DFT results

Q: What does r2SCAN give for O<sub>9</sub>P<sub>3</sub>Zn in Cc, no. 9?
A: The Zn root mean square displacement (1D RMSD) at 0 K is 0.045 Å, the P root mean square displacement (1D RMSD) at 0 K is 0.045 Å and the O root mean square displacement (1D RMSD) at 0 K is 0.064 Å.

Task: estimate the r2SCAN result for Y3O3S in R-3.
Answer: shortest Y–O distance 2.24 Å and shortest Y–S distance 2.85 Å

Q: What does r2SCAN give for AgCuO<sub>4</sub>P in I-4, no. 82?
A: The vibrational free energy at 50 K is 75 meV atom⁻¹, the vibrational free energy at 100 K is 73 meV atom⁻¹, the vibrational free energy at 200 K is 60 meV atom⁻¹, the vibrational free energy at 298 K is 41 meV atom⁻¹, the vibrational free energy at 600 K is -53 meV atom⁻¹ and the vibrational free energy at 1000 K is -230 meV atom⁻¹.

Task: estimate the r2SCAN result for rock-salt HfC in Fm-3m (at 300 K).
Answer: percentage ratio of third-order to harmonic forces under classical thermal sampling 9, % of heat-carrying phonon scattering from 4ph processes 8 and off-diagonal contribution to lattice thermal conductivity in percent 0.00

Q: What does r2SCAN give for Ca2CuF8 in C2/m?
A: The shortest Cu–F distance is 1.74 Å and the shortest Ca–F distance is 2.23 Å.

Task: estimate the r2SCAN result for CClLaN<sub>2</sub> in P2<sub>1</sub>/m, no. 11.
Answer: high-frequency relative permittivity 4.41, ionic dielectric constant ε<sub>ion</sub> 9.37, optical refractive index 2.10, birefringence 0.411, reflectance R (hν < E<sub>g</sub>) 0.126 and electronic contribution to the polarizability 10.2 Å³ per formula unit

Q: What does r2SCAN give for La<sub>2</sub>O<sub>6</sub>RhZn in P2<sub>1</sub>/c, no. 14?
A: The r.m.s. amplitude of vibration of lanthanum parallel to the a axis at 298 K is 0.077 Å, the √⟨u_b²⟩ of La at 298 K is 0.078 Å, the root-mean-square displacement of lanthanum along the c axis at 298 K is 0.075 Å, the r.m.s. amplitude of vibration of zinc parallel to the a axis at 298 K is 0.076 Å, the √⟨u_b²⟩ of Zn at 298 K is 0.074 Å and the root-mean-square displacement of zinc along the c axis at 298 K is 0.072 Å.

Q: What does r2SCAN give for GaInS<sub>3</sub> in P6<sub>1</sub>, no. 169?
A: The volume is 24 Å³ per atom.

Q: What does r2SCAN give for beta-mercury tetraborate?
A: The specific heat at constant volume at 298 K is 0.431 J/(g K).

Q: What does r2SCAN give for BaCa<sub>2</sub>In<sub>6</sub>O<sub>12</sub> in P-6, no. 174?
A: The wavenumber ν̃ of the most intense IR line is 350 1/cm, the integrated molar absorption coefficient of the strongest IR band is 3398 km/mol, the ΣI_IR is 14217 km/mol and the highest longitudinal-optic (LO) polar mode frequency is 618 1/cm.

Q: What does r2SCAN+rVV10 and r2SCAN give for As<sub>4</sub>Th<sub>3</sub> in I-43d, no. 220?
A: The Fröhlich coupling constant α for electrons is 0.264, the binding energy of the electron polaron is 6.6 meV, the conduction-band polaron mass is 0.33 m_0, the α<sub>h</sub> is 0.410, the hole polaron stabilization energy is 10 meV and the hole-polaron mass m<sub>pol</sub> is 0.74 m_0.

Task: estimate the r2SCAN + SOC result for electrons in ZnIn2GeN4 in I-42m (remark: The undoped crystal's own electrons and holes change the coefficient by 10 μV/K or more up to 10¹⁸ per cm³ at 900 K, and the second set's often at heavier doping and lower temperature too. Those values hang on the gap, and on giving electrons and holes the same relaxation time. r2SCAN usually makes a gap too narrow. HSE06 gives these bands a gap of 1.54 eV).
Answer: thermopower at 900 K for a doping level of 1e+18 cm⁻³ -326 μV K⁻¹ and thermopower at 900 K for a doping level of 1e+19 cm⁻³ -173 μV K⁻¹

Task: estimate the r2SCAN and r2SCAN+rVV10 result for MoSe<sub>8</sub>W<sub>3</sub> in P-6m2, no. 187.
Answer: n<sub>o</sub> 3.848 and refractive index for light polarized along the c axis 2.536

Q: What does r2SCAN give for CaH<sub>2</sub>O<sub>12</sub>P<sub>4</sub> in P2<sub>1</sub>/c, no. 14?
A: The Ca root mean square displacement (1D RMSD) at 298 K is 0.098 Å, the H root mean square displacement (1D RMSD) at 298 K is 0.165 Å, the P root mean square displacement (1D RMSD) at 298 K is 0.099 Å and the O root mean square displacement (1D RMSD) at 298 K is 0.128 Å.

Task: estimate the r2SCAN+U result for Mg14NiMnO16 in Pmmm (at 600 K).
Answer: 50% quantile of the κ<sub>L</sub>-weighted phonon frequency distribution for a 100 nm grain size 145 1/cm and 90% quantile of the κ<sub>L</sub>-weighted phonon frequency distribution for a 100 nm grain size 386 1/cm

Q: What does r2SCAN + SOC give for n-type carriers in lanthanum orthotellurate in P2<sub>1</sub>2<sub>1</sub>2<sub>1</sub>, no. 19?
A: The thermopower at 600 K for a doping level of 1e+18 cm⁻³ is -541 μV K⁻¹, the thermopower at 600 K for a doping level of 1e+19 cm⁻³ is -344 μV K⁻¹, the thermopower at 600 K for a doping level of 1e+20 cm⁻³ is -162 μV K⁻¹ and the thermopower at 600 K for a doping level of 1e+21 cm⁻³ is -33 μV K⁻¹.